Computed values

Calculations on MoCoTeO6 (space group P2_12_12) with r²SCAN+U+rVV10 yield a m*_DOS,h of 4.2 m_0, a valence band effective density of states Nv at room temperature of 2.2e+20 cm^-3 and a splitting between the top valence band and the next same-spin band of 0.33 eV.